First-principles data

NaCa4B3N6 (Im-3m) was studied in DD-RSH-CAM, where its theoretical band gap equals 4.1 eV. Ba4Bi2O (I4mm) (start: r²SCAN) was studied in GW (G0W0@r2SCAN), where its theoretical band gap equals 1.4 eV.